First-principles data

- FeIr2Pt (I-4m2): r²SCAN electric field gradient Vzz at Fe -1.00 ×10²¹ V/m², Fe quadrupolar asymmetry parameter ηQ 0.00
- B1 Pd6 Y2 (Fm-3m, no. 225): r²SCAN Y 4d projected DOS at the Fermi level (states/eV per Y atom) 0.58, Pd 4d projected DOS at the Fermi level (states/eV per Pd atom) 0.68, B 2p projected DOS at the Fermi level (states/eV per B atom) 1.95
- SrAuZnGa2 (I-4m2): r²SCAN electron occupation of the 5d subshell per gold atom 9.6, band center ε_5d − EF of occupied Au states -4.95 eV, electron occupation of the 3d subshell per zinc atom 10, band center ε_3d − EF of occupied Zn states -7.45 eV, electron occupation of the 4s subshell per gallium atom 1.4, band center ε_4s − EF of occupied Ga states -6.42 eV
- boron thiophosphate (BPS4) (I222, no. 23): r2SCAN+rVV10 ΔE(VB1–VB2) 0.78 eV
- Ba1 Ca3 N12 O6 Si10 (P1, no. 1): r²SCAN volume 12.1 Å³/atom
- Ba2CuZnO4 (P4/mmm): r2SCAN+U Zn–O nearest-neighbor distance 1.75 angstrom, Cu–O nearest-neighbor distance 1.95 angstrom, Ba–O nearest-neighbor distance 2.71 angstrom
- Co3 Fe5 (P4/mmm, no. 123): r²SCAN net magnetic moment μ 2.40 μB/atom
- Cu3 Rh3 Se8 (R-3m, no. 166): r²SCAN volume-normalized absorption cross section of a small nanosphere in water (400–700 nm) 16 μm²/μm³, volume-normalized absorption cross section of a small nanosphere in water (700–1350 nm) 6.7 μm²/μm³
- Ga4 O9 Sr3 (P-1, no. 2): r²SCAN bulk/shear modulus ratio 2.58, vl 5.13 km s⁻¹, S-wave velocity VS 2.60 km s⁻¹, Debye sound velocity vD 2.91 km s⁻¹, Debye temperature θD 350 K, minimum lattice contribution to the thermal conductivity 0.94 W/mK
- Ca1 Fe1 O14 P4 V1 (P1, no. 1): r2SCAN+U electric field gradient Vzz at V 7.37 ×10²¹ V/m², V quadrupolar asymmetry parameter ηQ 0.71, magnitude of the V quadrupole coupling constant 9.27 MHz, frequency of the uppermost V NQR line 1.88 MHz
- Co1 Fe2 Pt1 (P4/mmm, no. 123): r²SCAN average Bader charge of Fe 0.52 e, average Bader charge of Co -0.23 e, average Bader charge of Pt -0.81 e
- LaZn2P2 (P-3m1): r²SCAN position of the reflectivity dip 750 nm, reflectance R(λ_dip) 22 %